First-principles data

Compound	Symmetry	Theory	Bulk modulus [GPa]
tetragonal PbCuSeF	P4/nmm	GGA-PBEsol	74